Task: estimate the isotropic Eliashberg theory in r2SCAN result for C5N3Nb4Ti4 [No. 166] (spin-orbit: if heavy).
Answer: superconducting transition temperature from isotropic Eliashberg theory 9.6 K

Q: What does Boltzmann equation in PET-MAD, on a structure that the potential relaxed and DFT didn't give for zinc tin nitride [No. 26] (temperature: 300)?
A: The directionally averaged lattice contribution to the thermal conductivity at 300 K (MLFF + BTE) is 55.20 W m⁻¹ K⁻¹, the largest eigenvalue of the κ_l tensor at 300 K (MLIP + BTE) is 61.52 W m⁻¹ K⁻¹, the lowest principal lattice thermal conductivity (LTC) at 300 K from a phonon BTE calculation with a machine learning potential (MLP) is 48.87 W m⁻¹ K⁻¹, the lattice thermal conductivity anisotropy ratio κ_max/κ_min at 300 K (BTE, machine-learned potential) is 1.26, the average isotopically pure lattice thermal conductivity at 300 K (BTE, machine-learning potential) is 64.22 W m⁻¹ K⁻¹ and the mean ratio of phonon linewidth to phonon frequency at 300 K from the Boltzmann equation with MLIP force constants is 0.45 %.

Task: estimate the hybrid DFT (HSE06) result for B6O12W [No. 58].
Answer: theoretical band gap E_g 4.71 eV

Q: What does r2SCAN+U give for CoKO6Pt2 [No. 162] (temperature: 300)?
A: The lattice thermal conductivity along the c axis at 300 K (BTE, r2SCAN+U) is 1.24 W m⁻¹ K⁻¹.